We ran DFT (r2SCAN) on the N-Hf pair (N_O–Hf_Al) in θ-alumina (charge-state-specific ground-state geometry) (remark: not checked against measurements) and found that its relaxation volume at charge -2, Fermi level at the top of the valence band is 16.6 Å^3, its relaxation volume in charge state -2 with the Fermi level at the conduction band minimum is 2.2 Å^3, its biaxial strain coefficient of the formation energy ((001) plane, tensile strain positive) in charge state -2, Fermi energy at the valence-band maximum is -364 meV/% and its linear coefficient of E_f(ε) for uniaxial stress in the [100] direction, ε > 0 in tension, charge state -2, ε_F at the VBM is -134 meV/%. We ran DD-r2SCAN on a Hg substitutional on Sn in rutile tin dioxide (charge-state-specific ground-state geometry) (remark: not checked against measurements) and found that its relaxation volume at charge +1, Fermi level at the top of the valence band is 0.8 Å^3 and its relaxation volume in charge state +1 with the Fermi level at the conduction band minimum is 9.4 Å^3. We ran DD-r2SCAN on interstitial Zr in cubic BAs (space group F-43m) (in the lowest form on its migration path) (remark: not checked against measurements) and found that its relaxation volume in charge state 0 is 29.5 Å^3. We ran DFT (r2SCAN) on the vacancy-Sc pair (V_O–Sc_Hf) in ordered Hf0.5Zr0.5O2 (space group Pc, No. 7) (ordered phase of the alloy, minimum-energy defect configuration at each q) (remark: not checked against measurements) and found that its relaxation volume at charge -1, Fermi level at the top of the valence band is -1.3 Å^3, its relaxation volume in charge state -1 with the Fermi level at the conduction band minimum is -3.4 Å^3, its biaxial strain coefficient of the formation energy ((001) plane, tensile strain positive) in charge state -1, Fermi energy at the valence-band maximum is 6 meV/% and its linear coefficient of E_f(ε) for uniaxial stress in the [100] direction, ε > 0 in tension, charge state -1, ε_F at the VBM is 28 meV/%. When the vacancy-B pair (V_O–B_Si) in disilicon dinitride oxide (Si2N2O) (space group Cmc2_1, No. 36) (charge-state-specific ground-state geometry) is calculated with DD-r2SCAN (remark: not checked against measurements), the relaxation volume at charge +1, Fermi level at the top of the valence band is -3.5 Å^3, the relaxation volume in charge state +1 with the Fermi level at the conduction band minimum is 6.7 Å^3, the biaxial strain coefficient of the formation energy ((001) plane, tensile strain positive) in charge state +1, Fermi energy at the valence-band maximum is 24 meV/% and the linear coefficient of E_f(ε) for uniaxial stress in the [100] direction, ε > 0 in tension, charge state +1, ε_F at the VBM is 24 meV/%. When an As substitutional on Ga in gallium phosphide (GaP) (charge-state-specific ground-state geometry) is calculated with hybrid DFT (HSE06) (remark: not checked against measurements), the relaxation volume at charge +1, Fermi level at the top of the valence band is 6.1 Å^3, the relaxation volume in charge state +1 with the Fermi level at the conduction band minimum is 2.9 Å^3, the biaxial strain coefficient of the formation energy ((001) plane, tensile strain positive) in charge state +1, Fermi energy at the valence-band maximum is -38 meV/% and the linear coefficient of E_f(ε) for uniaxial stress in the [110] direction, ε > 0 in tension, charge state +1, ε_F at the VBM is -19 meV/%. We ran DD-r2SCAN on the N-Ge pair (N_O–Ge_Zr) in m-zirconia (charge-state-specific ground-state geometry) (remark: not checked against measurements) and found that its relaxation volume at charge +1, Fermi level at the top of the valence band is -0.7 Å^3, its relaxation volume in charge state +1 with the Fermi level at the conduction band minimum is -0.4 Å^3, its biaxial strain coefficient of the formation energy ((001) plane, tensile strain positive) in charge state +1, Fermi energy at the valence-band maximum is 98 meV/% and its linear coefficient of E_f(ε) for uniaxial stress in the [100] direction, ε > 0 in tension, charge state +1, ε_F at the VBM is 27 meV/%. We ran hybrid DFT (HSE06) on the O-S pair (O_i–S_Ge) in germanium (Ge) (charge-state-specific ground-state geometry) and found that its relaxation volume in charge state 0 is 15.3 Å^3, its min. slope of formation energy vs. (001) biaxial tensile strain across orientational variants of the defect, charge 0 is -98 meV/%, its largest (most positive or least negative) strain derivative of the formation energy among defect orientations, (001) biaxial tension, q = 0 is -81 meV/%, its strain derivative of the defect formation energy for uniaxial stress along [110] (tensile strain positive), charge state 0, minimum over defect orientations is -137 meV/% and its maximum ∂E_form/∂ε over orientations, uniaxial tension along [110] with lateral relaxation, charge state 0 is 41 meV/%. We ran DD-r2SCAN on the Ta-Sc pair (Ta_Hf–Sc_Hf) in hafnium oxide (HfO2) (space group Pca2_1, No. 29) (charge-state-specific ground-state geometry) (remark: not checked against measurements) and found that its relaxation volume in charge state 0 is -2.9 Å^3, its biaxial strain coefficient of the formation energy, (001) plane, tensile strain positive, charge state q = 0 is 67 meV/% and its slope of defect formation energy vs. axial tensile strain, uniaxial stress in the [100] direction, q = 0 is 18 meV/%. When the Sn-Be pair (Sn_C–Be_C) in diamond (carbon) (charge-state-specific ground-state geometry) is calculated with DFT (r2SCAN), the relaxation volume at charge +1, Fermi level at the top of the valence band is 15.8 Å^3, the relaxation volume in charge state +1 with the Fermi level at the conduction band minimum is 16.6 Å^3, the biaxial strain coefficient of the defect formation energy ((001) plane, tensile positive), lowest value over all orientations, charge state +1, Fermi energy at the valence-band edge is -822 meV/%, the maximum dE_f/dε over defect orientations for biaxial tensile strain in the (001) plane, q = +1, E_F at the VBM is -779 meV/%, the strain derivative of the defect formation energy for uniaxial stress along [110] (tensile strain positive), charge state +1, E_F at the VBM, minimum over defect orientations is -540 meV/% and the maximum strain derivative of the defect formation energy over orientations, uniaxial tension along [110], charge state +1, Fermi level at the VBM is -271 meV/%. When the Te-C pair (Te_Si–C_Si) in silicon (Si) (charge-state-specific ground-state geometry) is calculated with hybrid DFT (HSE06), the relaxation volume at charge +1, Fermi level at the top of the valence band is -6.0 Å^3, the relaxation volume in charge state +1 with the Fermi level at the conduction band minimum is -8.8 Å^3, the biaxial strain coefficient of the formation energy ((001) plane, tensile strain positive) in charge state +1, Fermi energy at the valence-band maximum is 46 meV/%, the strain derivative of the defect formation energy for uniaxial stress along [110] (tensile strain positive), charge state +1, E_F at the VBM, minimum over defect orientations is -35 meV/% and the maximum strain derivative of the defect formation energy over orientations, uniaxial tension along [110], charge state +1, Fermi level at the VBM is 78 meV/%. We ran DFT (r2SCAN) on Be on Ga's site next to Ca on Ga's site in wurtzite GaN (space group P63mc) (in its lowest form at each charge) (remark: not checked against measurements) and found that its relaxation volume at charge -1, Fermi level at the top of the valence band is 3.3 Å^3, its relaxation volume in charge state -1 with the Fermi level at the conduction band minimum is -2.4 Å^3, its biaxial strain coefficient of the formation energy ((001) plane, tensile strain positive) in charge state -1, Fermi energy at the valence-band maximum is -58 meV/%, its strain derivative of the defect formation energy for uniaxial stress along [100] (tensile strain positive), charge state -1, E_F at the VBM, minimum over defect orientations is -31 meV/% and its maximum strain derivative of the defect formation energy over orientations, uniaxial tension along [100], charge state -1, Fermi level at the VBM is -12 meV/%. When P on Si's site next to S on O's site in α-quartz SiO2 (space group P3221) (in its lowest form at each charge) is calculated with DFT (r2SCAN) (remark: the pair may not be bound; not checked against measurements), the relaxation volume at charge +2, Fermi level at the top of the valence band is 0.3 Å^3 and the relaxation volume in charge state +2 with the Fermi level at the conduction band minimum is 30.2 Å^3. When Cr at an interstitial site in rutile germanium dioxide (at the global minimum of its migration energy profile) is calculated with DFT (PBEsol) (remark: a rival form or path lies close; not checked against measurements), the relaxation volume at charge +3, Fermi level at the top of the valence band is 18.9 Å^3 and the relaxation volume in charge state +3 with the Fermi level at the conduction band minimum is 43.7 Å^3.